AgCr₂Te₄ (space group Fd3̄m) by r2SCAN+rVV10 => d(log moment)/d(log volume) 0.67, bulk modulus 59.3 GPa
CsCaTbCl₆ (space group P312) by HSE06 hybrid DFT (remark: 4f levels left out) => calculated VBM–CBM gap 6.95 eV